Calculated properties

At the PBEsol on HSE06 geometries level, a pair made of vanadium substituting for Si and S substituting for C in 4H-SiC in P6$_{3}$mc (4H polytype, charge 0, spin 3/2, on the quasi-cubic site of C and the quasi-cubic site of Si, about Cs symmetry, nucleus: C with 3 Si at 1.81 to 1.83 Å and 1 V at 2.02 Å, 2.02 Å from the atom with the most spin) shows an isotropic ¹³C hyperfine coupling constant of -3.93 MHz, a dipolar part of the ¹³C hyperfine interaction, (A∥ − A$_{iso}$)/2 of -1.09 MHz and a spin-up minus spin-down electron count in the atom's Voronoi cell of 0.042 electrons.